Simulation summary

1. 4H-SiC(000-1) covered by adsorbed hydrogen, reaction SiH3(g) + H* → SiH4(g) (abstraction by a radical) at a surface C atom, 0.98 nm² supercell: RPBE//r2SCAN+rVV10 (remark: not checked against measurements) ΔE_ads of the pre-reaction complex (negative when bound) 0.05 eV, reaction energy from separated reactants to separated products 0.36 eV, ΔE (separated reactants → adsorbed products, before desorption) 0.43 eV, E_des of the gas-phase product -0.07 eV